Simulation summary

The band of the bend of CH bonded to two C and Hf (the 5th highest in wavenumber of 6 such; 2 modes per cell) at the reacting site after the step O-H* + (O)2Hf(C5H5)(NMe2)* → (O)3Hf(C5H5)* + HNMe2 (earlier: HfCp(NMe2)3 binds at O-H and loses NMe2 as HNMe2, then the grafted group loses NMe2 as HNMe2 to another O-H) on amorphous SiO2 with 4.1 OH per nm² (1.5 nm² cell) was studied in r2SCAN+rVV10 (remark: such values missed their lab check in r2SCAN+rVV10; one small patch, and a learned potential made the glass; the product may have lower forms), where its minimum harmonic wavenumber among the band's modes equals 919 cm⁻¹, its highest harmonic frequency in the band equals 927 cm⁻¹, its vibrational wavenumber (harmonic, probing field normal to the surface) equals 927 cm⁻¹ and its harmonic frequency ω as probed by a surface-parallel IR field equals 920 cm⁻¹.